Simulation summary

When the reaction MoH2(EtCp)2* → MoH2(EtCp)* + (EtCp)* on Mo(110) precovered with 9.1 H per nm² (surface cell area 1.75 nm²) is calculated with optB88-vdW//rev-vdW-DF2 (remark: the same calculation in rev-vdW-DF2 missed its lab check on clean surfaces' barriers; only an estimate, as no saddle converged), the energy of the transition state relative to the gas-phase reactant is -3.79 eV and the energy of the transition state less that on the clean surface, both relative to the gas is 0.52 eV.

When the dissociation of adsorbed CH3OH into adsorbed CH3O and H on C2H5-precovered Ru(10-15) (5.9 C2H5 per nm²) (surface cell area 1.35 nm²) is calculated with r2SCAN+rVV10//rev-vdW-DF2 (remark: the same calculation in rev-vdW-DF2 missed its lab check on clean surfaces' barriers; the layer has a lower arrangement that the search missed; the search may have missed a lower arrangement of the layer; any barrier to entering the layer is left out), the energy of the transition state relative to the gas-phase reactant is -0.03 eV.